Calculated properties

AlGaP2Te4Se4 (P1, No. 1) | HSE06 | heat of formation -0.25 eV/atom
Co3Cu4Ni (Pm) | r2SCAN (remark: doubtful: it includes the strain energy of another functional's geometry) | heat of formation 0.12 eV/atom
SnGe2SiSe7S (P1, No. 1) | PBEsol | heat of formation -0.30 eV/atom
BeZnTeSe (Pmc21, No. 26) | PBEsol | heat of formation -0.50 eV/atom
spinel Sn3N4 (Fd-3m, No. 227) | HSE06 (remark: doubtful) | heat of formation 0.23 eV/atom
Zn2HgBiI3 (Pm, No. 6) | PBEsol | heat of formation -0.36 eV/atom
NiBi2F8 (C2/m) | BEEF-vdW (remark: not the ground state; doubtful: it includes the strain energy of another functional's geometry) | heat of formation -2.23 eV/atom
Ba5V5O14 (P-3m1, No. 164) | LDA (remark: doubtful: it includes the strain energy of another functional's geometry) | heat of formation -3.20 eV/atom
TlCdFBr2 (P21/m, No. 11) | rev-vdW-DF2 | heat of formation -1.39 eV/atom
PdCuAsO (P4/nmm, No. 129) | PBEsol | heat of formation -0.32 eV/atom
MoPO4F (C2/c, No. 15) | r2SCAN (remark: doubtful: it includes the strain energy of another functional's geometry) | heat of formation -2.35 eV/atom
Ta5VPt2 (P-4m2, No. 115) | r2SCAN | heat of formation -0.45 eV/atom
Cd3ZnS3Te (Cm, No. 8) | HSE06 | heat of formation -0.72 eV/atom
SrZnOTe (Cmc21, No. 36) | HSE06 | heat of formation -1.71 eV/atom
ScAuZnAl (F-43m, No. 216) | PBEsol | heat of formation -0.57 eV/atom
Ta2Nb3V2N7 (P3m1, No. 156) | vdW-DF-C09 (remark: doubtful: it includes the strain energy of another functional's geometry) | heat of formation -1.59 eV/atom
BaN3Cl (P21/m) | HSE06 | heat of formation -0.95 eV/atom
NbW2Mo (F-43m, No. 216) | MACE-MPA-0 (machine-learned potential) | heat of formation -0.08 eV/atom
CaPdAuAg (I-4m2, No. 119) | r2SCAN | heat of formation -0.49 eV/atom
LaAgAl4Ge2 (R-3m, No. 166) | HSE06 (remark: doubtful: it includes the strain energy of another functional's geometry) | heat of formation -0.35 eV/atom
BeCu2I4 (I-42m, No. 121) | HSE06 | heat of formation -0.58 eV/atom
EuCuGa2 (Cmcm) | MACE-MPA-0 (machine-learned potential) | heat of formation -0.43 eV/atom
MgHf2Zr (P4mm, No. 99) | r2SCAN | heat of formation 0.02 eV/atom
Zr2RhNi6 (C2/m, No. 12) | LDA (remark: doubtful: it includes the strain energy of another functional's geometry) | heat of formation -0.44 eV/atom